Formula & Space group & Case & Theory & Remark & Result \\
\hline
BiSbSeTe2 & No. 8 & two-dimensional (2D) nanosheet, thickness of 2 layers & HSE06+D3(BJ) & doubtful & electron affinity 4.38 eV \\
CaI2 & - & sheet & TM & - & electron affinity 2.74 eV \\
Ir2RhPt & No. 123 & neutral Pt-on-Ir antisite defect (Pt_{Ir}), 32-atom supercell, referenced to the pure elements & r2SCAN meta-GGA & - & formation enthalpy -0.13 eV \\
(100)-oriented RhNi3 surface & No. 139 & 3.5 Å thick film & PBEsol+DMFT & - & largest local d moment surviving at long times in the paramagnet 0.657 μ_B; largest instantaneous d-shell moment m_inst 1.232 μ_B; quasiparticle mass enhancement 2.755 \\